Simulation summary

orthorhombic Hf₀.₅Zr₀.₅O₂ MIM structure (W(001) electrodes, O excess of 6.0 atoms/nm²), Zr atom (bonded to 7 O at 2.04 to 2.49 Å; 2.9 Å from the defect's centre; 2.4 Å into the orthorhombic Hf0.5Zr0.5O2 from the electrode's outer plane that the polarization points towards) at a W vacancy (in the electrode's outer plane that the polarization points towards) in a stack by PBEsol ΔSCF on r²SCAN geometries (remark: atoms' shifts narrowly missed their lab check; one small model of the interface; the stack has a lower, rebuilt form; includes a wider rearrangement of the stack; atoms move off their sites; a final state screened by an electron from the metal, up to 1 eV under the poorly screened one; the oxide's binding energies are probably too high) → difference of the Zr 3d binding energy from that of gaseous ZrF4 (the solid's counted from the Fermi level, and the gas's from the vacuum level) -8.86 eV